Simulation summary

Q: What does rev-vdW-DF2//r2SCAN+rVV10 give for CF3C2H4SH adsorbed on SiOCH model surface of methylated a-SiO2 (2.8 Si-CH3/nm², 1.4 OH/nm²) (1.45 nm² cell) (remark: not checked against measurements; one patch of a glass that a learned potential made; the slab may have a lower form)?
A: The ΔE_ads for the molecularly adsorbed state (negative = stable) is -0.65 eV.